Simulation summary

crystal & case & method & remark & Fermi-referenced Ta 4f7/2 XPS binding energy calibrated to a single measured peak [eV] \\
\hline
clean (100) facet of the cubic polymorph of TaN (distorted structure) & surface Ta atom (bonded to 5 N, and to Si of the adsorbate; 0.6 Å below the adsorbate-free surface's top heavy atom) beside reacted SiMe3(NHSiMe3) (split into C3H10NSi (on Ta) and C3H9Si (on Ta)), surface coverage 0.65 nm⁻² & RPBE ΔSCF on r2SCAN+rVV10 geometries & its lab check passed, but had no case like this; the thin slab distorts; the surface is metastable, as it has a lower form; the slab is probably too thin, so it may be 0.4 eV off; its calibration, in a metal, may not carry over; other products may be lower & 23.52 \\